At the r2SCAN+U level, LiMnMo₂O₈ in P1 shows a density of 4.79 g/cm³ and an energy above competing phases of 11 meV/atom. According to r2SCAN+U, VO₂ in P6₃/mmc has a largest atomic moment of 0.83 μB, a magnetisation of 0.14 T, a size of the spin polarisation at Fermi level of 100 % and a lead of parallel spins over the best other order of 47 meV per magnetic atom. According to r2SCAN+U, Li2CoSiO4 in Pmn21 has a volume of 10 Å³/atom. According to r2SCAN+rVV10, Rb2FeI4 in P21 has a net moment of 0.0 μB/atom. According to r2SCAN+U+rVV10, AgMnTiI6 in P312 has a volume of 34 Å³/atom. At the r2SCAN level, BaSrTc₂O₆ in P4/mmm shows an energy of formation of -2.4 eV/atom. At the r2SCAN+U level, RbFeF₃ in C2/c shows a volume of 17 Å³/atom. At the r2SCAN+rVV10 level, CrPSe3 in C2/m shows a net moment of 0.7 μB/atom. At the r2SCAN+U level, Cr₂ZrO₈ in P3̄m1 shows an energy of formation of -2.2 eV/atom. According to r2SCAN, TaGeAs in P4/nmm has a shear modulus of 106.5 GPa and a Young's modulus of 261 GPa. According to PBE, MnS in P4/nmm has a density of 3.10 g/cm³ and a cohesive energy of 4.13 eV/atom. Experimentally, MnS (Fm-3m) has a cohesive energy of 4.03 eV per atom. Experimentally, MnS (α, Fm-3m) has a density of 3.99 g/cm³ (pycnometry). At the r2SCAN level, BaSi(BO₃)₂ in R3̄ shows a net moment of 0.0 μB/atom. According to r2SCAN with spin-orbit coupling, tolovkite (IrSbS) in P2₁3 has a spin splitting at the valence edge in r2SCAN of 238 meV, a spin splitting at the conduction edge in r2SCAN of 72 meV and a valley splitting of the valence edge in r2SCAN of 0.000 meV. According to HSE06, In₂TeS in Pm has a calculated band gap of 1.2 eV. According to r2SCAN, TiAuGa in P63/mmc has a density of 10.59 g/cm³, an energy above competing phases of 9 meV/atom, a cohesive energy of 4.12 eV/atom and a states at Fermi level of 0.53 per eV per atom. At the r2SCAN level, TlRhF₄ in C2/c shows a volume of 15 Å³/atom. According to r2SCAN, MnCoRhSb in F4̄3m has a bulk modulus of 173 GPa. According to r2SCAN+U, Ca₂Ni₅O₈ in Immm has a volume of 10 Å³/atom. At the r2SCAN level, LaIrO₃ in Cmcm shows a bulk modulus of 205 GPa. At the r2SCAN level, TiPN₃ in C2/c shows a shear modulus of 142 GPa and a Young's modulus of 354 GPa. At the r2SCAN+rVV10 level, Cs2Tl3I5Br2 in P4/mmm shows an energy of formation of -1.0 eV/atom. According to r2SCAN, Gd₂IrGe in Amm2 has a volume of 23 Å³/atom. At the r2SCAN level, LiHgIr₂Te₄ in P3̄m1 shows a shear modulus of 15 GPa and a Young's modulus of 41 GPa. According to r2SCAN+rVV10, BaLu₂O₄ in Fd3̄m has a net moment of 0.0 μB/atom.